Relaxed structures from a DFT study of Hf on Si's site near the interface of SiO2 on Si3N4

They can include metastable forms and reference structures, such as a clean host or a free molecule. Learned potentials proposed many of the starting structures, and made any amorphous part.

A periodic cell (H11HfN81O75Si96, charge -1, net moment 1 μB), relaxed in HSE06:
264
Lattice="11.3 0 0 0 11.3 0 0.0291 0.0511 25.4063" pbc="T T T"
Si 1.091 7.975 0.021
O 6.345 10.188 0.133
O 8.504 8.969 0.153
O 9.089 5.908 0.322
Si 6.96 8.69 0.295
Si 3.254 9.776 0.295
O 10.596 10.647 0.324
N 1.85 6.534 0.35
N 10.769 7.901 0.458
Si 9.648 2.247 0.677
O 5.049 5.983 0.728
N 4.267 8.449 0.804
O 11.106 2.934 0.873
N 1.718 9.319 0.871
Si 1.151 1.978 0.979
Si 6.152 4.843 1.047
N 3.813 11.194 1.061
Si 3.492 3.889 1.159
N 8.344 3.118 1.282
Si 5.542 10.96 1.268
O 2.568 2.578 1.42
Si 10.059 6.625 1.408
N 6.296 1.093 1.584
N 5.097 3.561 1.638
N 9.283 0.882 1.835
Si 1.585 6.154 1.946
N 6.666 8.016 1.86
Si 10.661 11.164 1.902
N 11.261 5.525 1.986
Si 7.798 1.633 2.076
N 0.716 0.917 2.222
N 2.768 4.962 2.272
N 7.146 5.316 2.393
Si 5.078 8.484 2.387
Si 1.347 9.222 2.575
Si 5.528 2.226 2.663
Si 8.073 3.93 2.784
N 11.022 9.793 2.847
N 5.24 10.128 2.794
N 9.191 7.106 2.889
Si 3.78 11.078 2.857
Si 7.432 6.945 2.954
H 10.309 9.081 2.959
N 1.522 7.569 3.068
N 7.081 2.603 3.384
Si 11.037 4.628 3.436
H 3.63 6.998 3.486
N 2.423 10.224 3.49
N 4.31 1.337 3.568
N 0.946 3.44 3.696
N 9.538 3.865 3.712
N 4.45 7.546 3.692
Si 0.757 1.718 3.826
Si 2.455 4.26 3.795
H 9.772 1.875 4.109
N 10.52 1.301 4.461
Si 9.699 6.71 4.529
N 11.21 6 4.625
N 6.868 7.381 4.577
N 2.475 5.687 4.679
Si 1.39 6.928 4.709
N 2.008 1.161 4.893
N 3.483 3.549 4.963
Si 3.569 1.889 5.083
N 8.478 5.55 5.104
Si 1.94 10.737 5.094
H 7.447 2.468 5.205
Si 5.285 7.227 5.16
Si 9.08 4.014 5.44
N 0.377 10.423 5.664
Si 10.34 0.322 5.798
N 9.309 7.773 5.834
N 8.121 2.698 5.942
Si 3.346 5.006 5.932
Si 7.83 6.847 5.918
N 4.906 5.682 6.005
N 1.906 7.696 6.195
N 3.126 10.142 6.202
H 5.62 10.7 6.274
N 8.982 10.675 6.272
H 10.916 4.965 6.355
N 4.243 1.538 6.638
N 10.231 4.272 6.629
N 5.112 8.291 6.552
Si 3.4 8.532 6.791
Si 9.35 9.077 6.889
Si 4.368 11.126 6.897
N 10.782 0.837 7.343
N 2.312 5.165 7.334
Si 5.838 5.27 7.414
N 7.042 6.558 7.386
Si 0.405 10.631 7.378
Si 7.534 2.475 7.543
N 6.129 3.546 7.611
Si 1.87 6.787 7.724
N 7.748 9.155 7.733
Si 8.055 10.891 7.756
N 6.861 0.85 7.879
Si 6.372 8.14 7.852
N 10.812 9.268 7.932
Si 4.739 2.55 8.05
N 1.681 0.184 8.133
N 0.653 3.128 8.238
Si 10.317 3.754 8.223
N 3.21 7.678 8.305
Si 0.584 1.466 8.467
N 8.986 2.686 8.504
Si 2.011 4.048 8.6
N 4.305 10.8 8.604
N 4.95 5.537 8.831
N 3.341 3.103 8.851
N 0.621 6.947 8.914
Si 5.713 0.352 9.184
N 8.928 11.152 9.21
Si 0.297 8.603 9.293
Si 4.335 7.003 9.429
Si 2.682 10.94 9.396
N 10.263 4.848 9.543
N 5.651 8.135 9.458
Si 9.467 1.453 9.632
N 5.18 1.858 9.64
H 5.295 4.957 9.584
N 1.748 9.525 9.851
N 11.145 1.305 10.026
N 1.746 4.834 10.12
H 9.434 4.773 10.112
Si 0.279 5.734 10.164
N 6.482 10.636 10.283
Si 3.644 2.252 10.369
N 2.609 0.906 10.576
Si 8.061 11.174 10.678
Si 5.869 9.136 10.836
N 10.931 8.696 10.871
N 8.416 1.567 10.974
N 3.886 6.481 11.017
H 8.825 7.055 10.973
Si 2.947 5 11.32
Si 0.755 1.076 11.508
Si 1.185 9.273 11.453
N 3.69 3.458 11.676
Si 9.99 7.545 11.724
N 11.181 6.252 11.795
O 7.026 8.722 11.931
N 4.464 9.156 11.901
Si 3.754 7.624 12.299
N 0.947 10.728 12.261
N 8.649 10.761 12.256
N 2.04 8.029 12.391
Si 8.987 1.184 12.528
N 10.609 1.615 12.691
O 2.241 5.418 12.741
Si 1.158 6.62 12.893
O 5.574 4.682 12.996
Si 7.396 9.925 13.001
N 6.039 11.034 13.043
Si 4.455 3.5 13.261
N 9.581 8.139 13.287
Si 4.564 10.218 13.309
H 10.123 8.975 13.483
O 5.282 2.183 13.635
O 3.239 11.105 13.563
O 7.914 1.663 13.679
N 4.631 7.025 13.758
Si 1.654 10.787 13.789
O 7.424 6.697 13.928
Si 6.419 1.12 13.97
Si 5.966 5.923 13.951
Si 0.03 1.906 14.157
O 1.065 3.142 14.29
O 0.812 6.881 14.473
Si 8.389 7.909 14.495
O 0.888 0.604 14.642
O 3.517 3.718 14.62
N 7.537 9.404 14.648
O 1.438 9.454 14.673
N 4.815 9.513 14.893
Si 4.472 7.895 15.24
O 10.215 2.174 15.294
O 6.119 5.148 15.386
Si 1.48 8.036 15.413
O 6.341 0.494 15.483
Si 2.175 3.294 15.455
Si 6.248 10.155 15.617
O 2.992 7.637 15.81
O 9.108 7.724 15.936
O 2.353 1.883 16.305
O 5.551 7.381 16.372
O 1.532 4.386 16.537
Si 6.277 5.971 16.759
Si 10.227 1.992 16.874
O 10.455 5.745 16.864
O 0.773 8.225 16.856
O 8.714 1.616 17.228
Si 9.267 6.774 17.225
O 6.114 9.934 17.237
O 0.035 0.918 17.343
O 7.783 6.112 17.344
Si 1.644 0.87 17.408
Si 0.202 4.667 17.456
O 1.938 10.543 17.525
O 10.635 3.334 17.655
O 5.478 5.152 17.871
Si 1.177 9.206 18.087
O 4.642 2.771 18.369
Si 7.926 1.775 18.606
Si 5.802 10.737 18.608
O 6.802 0.668 18.711
O 7.216 3.23 18.734
O 9.628 7.494 18.652
O 4.358 0.143 18.799
O 2.234 1.525 18.78
Si 5.735 3.882 18.813
O 11.074 9.662 18.759
O 0.559 5.169 18.953
Si 3.801 1.625 19.149
O 2.014 8.286 19.183
Si 9.944 8.817 19.549
O 9.003 1.429 19.75
O 8.535 9.564 19.763
O 5.998 9.774 19.906
O 5.542 4.491 20.297
O 3.811 6.551 20.311
Si 0.689 4.916 20.535
Si 2.454 7.438 20.501
O 3.925 2.14 20.686
O 1.8 3.754 20.702
Si 7.326 9.779 20.833
O 1.332 6.348 21.079
O 10.555 8.702 21.068
Si 4.773 5.578 21.198
Si 8.863 0.929 21.278
O 10.62 4.438 21.306
Si 3.047 3.18 21.546
O 7.563 11.257 21.502
O 2.805 8.493 21.683
O 10.119 11.285 21.651
O 8.783 2.367 22.035
O 5.838 6.418 22.044
O 7.271 8.613 21.95
O 3.78 4.582 22.109
Si 10.77 9.908 22.166
Si 9.981 3.406 22.446
O 1.042 10.232 22.415
O 2.544 2.292 22.769
O 11.121 2.307 22.796
Si 6.878 7.341 22.896
Si 2.169 9.214 22.97
O 8.171 6.412 23.231
O 10.111 9.401 23.545
Si 1.188 2.601 23.589
O 1.08 4.209 23.739
O 9.366 4.227 23.706
O 1.334 8.058 23.791
O 3.916 6.93 23.855
O 3.189 9.874 24.044
Hf 2.424 5.636 24.055
Si 8.4 5.319 24.426
N 6.314 7.812 24.437
H 9.509 1.781 24.728
O 1.319 1.583 24.841
O 3.424 4.318 25.016
O 6.974 4.769 25
Si 4.83 7.281 25.118
Si 10.025 9.317 25.153

A periodic cell (H22HfN162O150Si193), relaxed in HSE06:
528
Lattice="11.3 11.3 0 -11.3 11.3 0 0.0291 0.0511 25.4063" pbc="T T T"
Si 1.043 7.989 0.025
O 8.495 8.97 0.148
O -4.998 10.15 0.126
Si -4.445 8.627 0.24
O 6.326 10.19 0.16
O -2.242 5.873 0.331
Si 6.95 8.695 0.299
Si -8.077 9.734 0.292
Si 3.224 9.775 0.321
O -0.831 10.605 0.334
O 10.6 10.63 0.321
N 1.805 6.549 0.358
N -0.588 7.897 0.447
O -2.279 17.231 0.353
N 1.812 17.764 0.354
N -0.55 19.178 0.452
Si -1.682 2.235 0.673
O 5.018 5.987 0.734
Si -1.66 13.568 0.702
N -7.088 8.377 0.797
N 4.227 8.443 0.825
O 5.011 17.221 0.79
O -0.227 2.925 0.881
N 1.673 9.333 0.88
O -0.209 14.262 0.95
N 1.7 20.556 0.88
Si 1.125 1.977 0.973
Si -5.181 16.143 1.042
N -7.522 11.153 1.064
N 3.787 11.188 1.102
Si 1.157 13.334 1.073
Si 6.142 16.098 1.086
Si 3.459 3.892 1.154
N -2.987 3.096 1.303
Si -5.79 10.93 1.264
Si 5.517 10.942 1.301
N -2.994 14.419 1.278
Si 3.489 15.136 1.344
O 2.539 2.581 1.426
Si -1.275 6.612 1.402
Si -1.281 17.932 1.415
N -5.042 12.368 1.577
N 6.279 12.364 1.645
N -6.236 14.852 1.63
O 2.559 13.851 1.693
N 5.1 14.828 1.745
N -4.67 7.975 1.831
N -2.046 12.197 1.845
N 9.27 12.161 1.824
Si 1.551 6.155 1.949
N 6.64 8.011 1.861
Si -0.692 11.147 1.895
Si 10.651 11.148 1.891
N -0.071 5.521 1.997
N -0.091 16.819 2.007
Si 1.531 17.437 1.976
Si -3.541 12.928 2.06
Si 7.791 12.904 2.099
N 0.702 0.906 2.217
N 0.67 12.196 2.225
N 2.74 4.966 2.276
N 2.72 16.268 2.349
N -4.166 5.291 2.42
Si -6.261 8.438 2.371
Si 5.048 8.466 2.392
N -4.199 16.611 2.404
Si 1.308 9.222 2.584
Si -5.814 13.509 2.65
Si 1.317 20.496 2.572
Si 5.535 13.479 2.747
Si -3.24 3.906 2.806
N -6.094 10.082 2.784
N 5.213 10.102 2.824
Si -3.279 15.221 2.781
Si -3.896 6.93 2.947
N -2.14 7.107 2.888
H -1.022 9.065 2.949
N -0.318 9.789 2.859
Si -7.549 11.043 2.857
Si 3.762 11.055 2.896
N -2.147 18.413 2.901
H -1.02 20.374 2.944
N -0.301 21.082 2.852
Si -3.904 18.24 2.956
N 1.486 7.568 3.076
N 1.482 18.849 3.083
Si -0.288 4.624 3.445
N -4.263 13.888 3.375
N 7.097 13.867 3.43
H 3.618 6.944 3.467
N -8.909 10.196 3.503
N 2.389 10.21 3.516
Si -0.326 15.924 3.455
H 3.602 18.243 3.474
N -7.021 12.609 3.571
N 4.313 12.595 3.649
N 0.919 3.433 3.701
N -1.78 3.856 3.737
N -6.892 7.509 3.686
N 4.411 7.523 3.691
N 0.871 14.733 3.747
N -1.822 15.158 3.723
Si 0.73 1.71 3.814
Si 2.427 4.252 3.791
Si 0.706 13.003 3.836
Si 2.376 15.546 3.859
H -1.548 1.892 4.097
H -1.579 13.162 4.089
N -0.813 1.298 4.445
Si -1.634 6.714 4.525
N -0.836 12.589 4.455
Si -1.647 18.019 4.535
N -0.124 5.999 4.638
N -4.473 7.377 4.573
N 6.827 7.384 4.585
N -0.141 17.3 4.644
N 2.436 5.674 4.689
Si 1.357 6.923 4.709
N 2.413 16.975 4.737
Si 1.34 18.223 4.728
N -9.329 12.449 4.899
N 1.959 12.451 4.911
N 3.454 3.536 4.963
N 3.422 14.833 5.009
N -2.855 5.554 5.103
Si -9.401 10.726 5.091
Si 1.895 10.726 5.104
Si -7.766 13.173 5.079
Si 3.522 13.172 5.117
N -2.865 16.857 5.113
Si -6.056 7.21 5.153
Si 5.244 7.217 5.157
H -3.91 13.773 5.191
H 7.433 13.77 5.202
Si -2.279 15.317 5.442
Si -2.253 4.024 5.454
N 0.328 10.414 5.673
N 0.332 21.719 5.667
N -2.032 7.777 5.835
Si -1.017 11.608 5.78
Si 10.292 11.617 5.772
N -2.035 19.078 5.847
Si 3.31 4.992 5.932
Si -3.51 6.846 5.911
N -3.251 14.008 5.941
Si -3.515 18.149 5.923
N 4.867 5.675 6.014
N 8.077 14.017 5.963
Si 3.307 16.298 5.965
N 4.87 16.969 6.015
N 1.872 7.688 6.204
N -8.228 10.143 6.233
N 3.07 10.143 6.244
N 1.856 19 6.215
N -2.378 10.678 6.27
N 8.927 10.686 6.268
H -0.452 16.281 6.346
H -0.439 5.007 6.371
H -5.748 10.668 6.418
H 5.553 10.672 6.424
N -6.235 8.274 6.55
N 5.067 8.281 6.555
N -1.127 15.583 6.635
N -1.118 4.312 6.657
N -7.116 12.837 6.662
N 4.176 12.834 6.69
Si -7.944 8.525 6.794
Si 3.359 8.521 6.796
Si -2.005 9.08 6.886
Si -2.005 20.388 6.887
Si -7.021 11.134 6.96
Si 4.28 11.131 6.973
N -0.567 0.852 7.315
N 2.283 5.161 7.348
N -0.571 12.146 7.32
N -4.294 6.553 7.386
Si 0.353 10.636 7.38
N 2.284 16.474 7.377
Si -5.51 16.573 7.424
Si 5.796 16.572 7.424
N -4.299 17.855 7.397
Si 0.356 21.94 7.373
Si -3.833 13.786 7.537
Si 7.475 13.792 7.549
N -5.236 14.844 7.641
N 6.067 14.844 7.647
Si 1.84 6.784 7.73
N -3.606 9.158 7.73
N 7.695 9.165 7.731
Si -3.32 10.891 7.741
Si 7.983 10.899 7.741
Si 1.833 18.096 7.743
Si -4.972 8.132 7.843
Si 6.329 8.137 7.846
N -0.542 9.279 7.946
N -4.504 12.167 7.908
N 6.799 12.172 7.915
N -0.54 20.586 7.945
N -9.668 11.508 8.138
N 1.63 11.505 8.141
Si -6.62 13.845 8.073
Si 4.681 13.848 8.088
Si -1.041 3.795 8.244
Si -1.045 15.088 8.23
N 0.591 3.156 8.271
N 3.171 7.684 8.322
N 0.59 14.454 8.265
N 3.17 18.995 8.324
Si 0.534 1.493 8.409
Si 0.533 12.792 8.41
N -2.367 2.717 8.507
N -2.373 14.01 8.493
Si 1.966 4.063 8.616
Si 1.959 15.363 8.628
N -7.087 10.848 8.689
N 4.215 10.843 8.7
N 4.905 5.538 8.845
N 4.91 16.844 8.842
N 0.591 6.945 8.929
N -8.029 14.383 8.871
N 3.27 14.39 8.881
N 0.588 18.255 8.941
N -2.425 11.159 9.182
N 8.879 11.163 9.182
Si -5.637 11.67 9.225
Si 5.665 11.67 9.233
Si 0.244 8.597 9.291
Si 0.24 19.908 9.296
Si 4.305 7.012 9.437
Si -8.707 10.97 9.427
Si 2.593 10.967 9.43
Si 4.302 18.315 9.434
N -5.677 8.145 9.457
N 5.623 8.144 9.458
N -1.072 4.859 9.588
Si -1.893 12.756 9.572
Si 9.412 12.758 9.579
N -1.075 16.155 9.573
H -6.018 16.28 9.6
H 5.281 16.285 9.6
N -6.202 13.159 9.697
N 5.094 13.157 9.707
N 1.693 9.543 9.858
N 1.69 20.851 9.863
N -0.209 1.266 9.969
N -0.214 12.566 9.967
H -1.911 4.819 10.146
N 1.723 4.835 10.149
H -1.938 16.163 10.094
Si 0.257 5.74 10.193
N 1.707 16.129 10.161
Si 0.247 17.039 10.194
N -4.835 10.649 10.291
N 6.47 10.646 10.294
Si -7.732 13.595 10.406
Si 3.562 13.593 10.411
Si -3.25 11.179 10.671
Si 8.056 11.177 10.672
N -8.889 12.294 10.662
N 2.406 12.291 10.664
Si -5.427 9.137 10.836
Si 5.876 9.133 10.837
N -0.391 8.672 10.884
N -0.396 19.982 10.889
N 3.877 6.487 11.033
H -2.497 7.031 11.037
N -2.859 12.875 10.97
N 8.446 12.873 10.976
N 3.865 17.789 11.026
H -2.496 18.334 11.02
Si 2.937 5.018 11.341
Si 2.927 16.319 11.346
Si 0.655 0.86 11.368
Si 0.648 12.156 11.367
Si 1.176 9.205 11.455
Si 1.173 20.512 11.46
N -7.629 14.77 11.708
N 3.662 14.77 11.709
N -0.123 6.247 11.832
Si -1.322 7.53 11.763
N -0.13 17.551 11.831
Si -1.328 18.833 11.758
O -4.244 8.744 11.914
O 7.059 8.735 11.913
N -6.821 9.165 11.907
N 4.483 9.158 11.909
N -2.594 10.759 12.227
N 8.712 10.754 12.227
Si -7.535 7.633 12.309
Si 3.772 7.628 12.317
N -10.35 10.678 12.27
N 0.948 10.67 12.265
N 2.045 8.011 12.393
N 2.04 19.316 12.394
Si -2.22 12.472 12.482
Si 9.088 12.467 12.486
N -0.509 1.595 12.597
N -0.515 12.888 12.595
O 2.24 5.413 12.769
O 2.235 16.718 12.774
Si 1.161 6.611 12.923
O 5.591 16.031 12.938
Si 1.154 17.917 12.926
Si -3.857 9.934 12.995
Si 7.45 9.926 12.993
N 6.097 11.049 13.027
N -5.207 11.055 13.027
O -5.703 16.021 12.973
N -1.69 8.155 13.316
Si -6.681 10.233 13.307
Si 4.62 10.23 13.303
Si -6.788 14.82 13.264
Si 4.519 14.822 13.252
N -1.708 19.447 13.311
H -1.12 8.969 13.52
O -8.029 11.112 13.509
O 3.27 11.109 13.503
H -1.136 20.258 13.52
O -5.91 13.523 13.597
O 5.411 13.531 13.577
N -6.646 7.051 13.748
O -3.268 12.945 13.656
O 8.044 12.935 13.664
N 4.647 7.044 13.767
Si -9.591 10.748 13.789
Si 1.709 10.74 13.783
Si -5.297 5.958 13.91
O -3.85 6.747 13.883
Si -4.792 12.44 13.948
Si 6.514 12.438 13.942
O -3.861 18.023 13.938
Si -5.313 17.243 13.956
Si 0.116 1.887 14.139
Si 0.107 13.172 14.139
O 1.162 3.106 14.229
O 1.153 14.391 14.229
O 0.844 6.877 14.503
Si -2.892 7.933 14.513
O 0.834 18.191 14.504
Si -2.895 19.225 14.524
O 3.582 3.719 14.625
N -3.728 9.436 14.646
N 7.57 9.429 14.642
O -10.35 11.883 14.613
O 0.943 11.867 14.61
O 3.587 15.001 14.613
O 1.512 9.425 14.67
O 1.508 20.734 14.674
N -6.446 9.543 14.893
N 4.85 9.539 14.886
O -1.044 2.146 15.211
Si -6.784 7.917 15.238
O -1.065 13.411 15.204
O -5.105 5.161 15.318
Si 4.513 7.918 15.253
Si 2.23 3.296 15.445
Si 1.527 8.021 15.447
Si 2.235 14.581 15.434
O -5.163 16.452 15.379
Si 1.527 19.328 15.45
O -4.896 11.826 15.462
O 6.398 11.826 15.456
Si -5.013 10.19 15.627
Si 6.286 10.187 15.609
O 3.042 7.64 15.841
O 3.046 18.935 15.82
O -2.198 7.744 15.958
O -2.173 19.058 15.957
O -5.676 7.394 16.329
O -8.898 13.185 16.28
O 2.389 13.167 16.271
O 5.615 7.398 16.353
O 1.534 4.38 16.491
O 1.56 15.682 16.467
Si -4.981 5.963 16.71
Si -1.057 1.982 16.81
O -0.813 5.783 16.846
Si -1.065 13.281 16.807
O -0.787 17.085 16.832
Si -4.981 17.276 16.755
O 0.799 8.232 16.865
O 0.82 19.546 16.877
Si -2.018 6.782 17.239
O -5.156 9.975 17.243
O 6.141 9.953 17.215
O -2.57 12.919 17.196
O 8.746 12.857 17.158
Si -1.99 18.083 17.23
O 0.079 0.951 17.29
O -3.493 6.094 17.341
O 0.059 12.231 17.284
O -3.467 17.396 17.32
Si 0.206 4.67 17.421
Si -9.616 12.193 17.401
Si 1.667 12.176 17.392
Si 0.234 15.968 17.401
O -9.335 10.573 17.51
O 1.95 10.55 17.513
O -0.672 14.654 17.516
O -0.698 3.354 17.552
O 5.459 16.41 17.735
O -5.791 16.479 17.87
Si 1.19 9.222 18.098
Si 1.214 20.542 18.107
O -6.63 14.099 18.375
O 4.663 14.084 18.38
Si 7.955 13.066 18.538
Si -5.462 10.774 18.627
Si 5.813 10.751 18.589
Si -3.336 13.109 18.593
O 7.259 14.528 18.593
O -1.658 7.501 18.663
O -0.225 9.679 18.738
O 4.364 11.451 18.747
O -4.459 12.002 18.714
O 6.816 11.979 18.679
O -4.05 14.562 18.712
Si 5.788 15.196 18.732
O -1.636 18.793 18.655
O -6.912 11.476 18.798
O 2.246 12.848 18.75
O -9.037 12.863 18.764
Si -5.534 15.209 18.817
O -0.207 20.977 18.755
O 0.562 5.127 18.927
O 0.598 16.387 18.903
Si 3.815 12.928 19.134
O 2.023 8.31 19.194
Si -7.473 12.954 19.154
O 2.095 19.681 19.187
Si -1.338 20.127 19.547
Si -1.336 8.83 19.554
O 8.537 9.553 19.743
O 9.025 12.74 19.694
O -2.252 12.787 19.736
O -2.742 9.57 19.791
O -5.262 9.835 19.939
O 6.001 9.786 19.881
O 5.731 15.919 20.167
O 3.837 17.865 20.233
O 3.806 6.546 20.29
O -5.73 15.813 20.301
Si 0.685 4.911 20.518
Si 2.457 7.437 20.5
Si 0.743 16.258 20.504
Si 2.499 18.766 20.483
O 1.797 3.755 20.7
O 3.92 13.389 20.677
O -7.365 13.459 20.693
O 1.849 15.101 20.73
Si 7.33 9.792 20.811
Si -3.934 9.829 20.871
O 1.313 17.73 20.928
O 1.32 6.351 21.047
O -0.694 8.728 21.058
Si 4.841 16.901 21.087
O -0.745 20.019 21.066
Si 4.772 5.589 21.193
Si 8.873 12.245 21.229
O -0.688 4.45 21.289
Si -2.336 12.277 21.267
O -0.639 15.826 21.289
Si 3.044 3.191 21.55
O -3.639 11.31 21.515
O 7.571 11.278 21.454
Si 3.139 14.527 21.515
O -1.07 11.34 21.623
O 10.127 11.306 21.621
O 2.815 8.466 21.702
O 2.848 19.772 21.713
O 7.244 8.65 21.95
O -5.493 6.511 21.981
O 5.812 6.451 22.045
O -4.022 8.684 22.012
O 8.774 13.684 21.979
O 4.002 15.824 21.965
O 3.78 4.593 22.102
O -2.33 13.692 22.058
Si -0.477 9.937 22.151
Si -0.522 21.231 22.152
Si -1.343 3.421 22.423
O 1.091 10.243 22.419
O 1.058 21.551 22.369
Si -1.244 14.838 22.469
O -0.207 2.324 22.797
O -8.773 13.607 22.769
O 2.67 13.746 22.823
Si -4.473 7.371 22.88
Si 6.845 7.382 22.894
Si 2.186 9.204 22.984
O 0.001 13.968 22.996
Si 2.154 20.514 22.959
O -3.161 17.766 23.243
O -3.197 6.442 23.272
O -1.171 9.434 23.513
O -1.201 20.738 23.531
Si 1.166 2.616 23.581
O -1.986 4.24 23.674
O 1.054 4.223 23.733
Si 1.417 14.229 23.689
O -1.942 15.618 23.706
O 1.316 8.065 23.798
O 1.465 15.906 23.758
O 1.271 19.44 23.797
O 3.888 6.937 23.867
O -8.104 9.838 24.046
O 3.682 17.834 24.01
Hf 2.385 5.658 24.059
O 3.189 9.866 24.072
Si -2.946 5.314 24.427
N -5.178 7.771 24.388
N 6.28 7.835 24.444
Si -2.941 16.669 24.429
Si 2.551 16.792 24.591
H -1.741 13.119 24.741
H 9.472 13.09 24.718
O 1.296 1.595 24.834
O 1.506 13.184 24.922
O 3.383 4.333 25.018
O -4.363 4.75 25.027
O -4.359 16.084 24.995
Si -6.587 7.159 25.132
Si 4.803 7.29 25.126
Si -1.362 9.28 25.106
Si -1.28 20.608 25.134
O 3.365 15.529 25.2
O -2.873 8.88 25.352
Si 1.097 19.281 25.39
